DFT results

* LiAlSiC2 (space group P21/c, monoclinic): the study of doping limits (r2SCAN, against HSE06's band edges) p-type doping limit relative to the valence band maximum 0.47 eV, n-type doping limit below the conduction band minimum 1.13 eV, lower of the n-type and p-type doping limits 0.47 eV